Q: What does HSE06 with independent particles, at long wavelengths give for Ba2Ca2Zn3As3F5 (space group P4/nmm) (wavelength: 193)?
A: The long-wave refractive index by independent particles on HSE06's bands is 2.50 and the long-wave birefringence by independent particles on HSE06's bands is 0.184.